At the DFT (LDA) level, Ga6AlAsSb6 (Imm2) (remark: doubtful: it includes the strain energy of another functional's geometry) shows an energy of formation of -0.14 eV/atom. According to AM05, ordered LiBa₀.₅Ca₀.₅Sb (P3̄m1) has an energy of formation of -0.94 eV/atom. At the DFT-HSE06 level, Sr₂Y₃ScO₈ (Pmn2₁) shows an energy of formation of -3.46 eV/atom. At the TM level, W₃Ga (Pm3̄n) shows an energy of formation of 0.00 eV/atom. According to AM05, Ni₂Zn₂Ge (P3̄m1) (remark: doubtful: it includes the strain energy of another functional's geometry) has an energy of formation of -0.25 eV/atom. According to DFT-HSE06, Co₄GaAl₂Sn (Pmmm) (remark: doubtful) has an energy of formation of -0.22 eV/atom. At the PBEsol+SOC level, YCu₃P (P4mm) (remark: doubtful: it includes the strain energy of another functional's geometry) shows an energy of formation of -0.54 eV/atom. According to DFT-HSE06, ordered Mg₀.₄Zn₀.₆O (Imm2) has an energy of formation of -1.99 eV/atom. According to SCAN+rVV10, Sn3PtS4Se4 (P3m1) (remark: doubtful: the cell isn't fully relaxed) has an energy of formation of -0.46 eV/atom. At the rev-vdW-DF2 level, ZrSe (P6₃mc) shows an energy of formation of -0.86 eV/atom. According to SOGGA, Ta₂W₄Mo (R3̄m) has an energy of formation of -0.12 eV/atom. At the DFT-r2SCAN level, Cu₂Sn₃ (P3̄m1) shows an energy of formation of 0.17 eV/atom. According to DFT-r2SCAN, Nb₂TiAlC₂ (P6₃mc) has an energy of formation of -0.77 eV/atom. At the DFT (LDA) level, CsRb₂TlCl₆ (R3) shows an energy of formation of -1.65 eV/atom. According to DFT-HSE06, Cr5Ta (P6/mmm) has an energy of formation of 1.17 eV/atom. According to DFT-r2SCAN, BaCdPH (P6₃mc) has an energy of formation of -0.76 eV/atom. According to DFT-r2SCAN, Mg2YAs2 (P-3m1) has an energy of formation of -1.04 eV/atom. According to MACE-MPA-0 (machine-learned potential), InGa₂P₂Sb (Cm) has an energy of formation of -0.20 eV/atom. According to DFT (LDA), Cs₅CuSbAs (R3m) has an energy of formation of -0.37 eV/atom. According to DFT-r2SCAN, CsH₂PO₃S (Cm) has an energy of formation of -1.67 eV/atom. According to LAK, Ca₂AuAg (P4/mmm) has an energy of formation of -0.53 eV/atom. At the DFT-HSE06 level, In₄AlNSb₄ (R3m) shows an energy of formation of 0.14 eV/atom. At the DFT-PBEsol level, CaMg₃Si₂ (Pn3̄m) shows an energy of formation of -0.18 eV/atom. According to vdW-DF2, Ga₂Te₃ (C2/m) has an energy of formation of -0.22 eV/atom. In the lab, Ga2Te3 (F-43m) shows a formation enthalpy of -193 kJ/mol (298 K, calorimetry).